Calculated properties

When AgNiLa2Ge4 (Amm2) is calculated with SevenNet-0 (machine-learned potential), the average volume per atom is 21.1 Å³/atom.
When Cu2Pt3Ba (P6/mmm) is calculated with hybrid DFT (HSE06), the average volume per atom is 18.2 Å³/atom.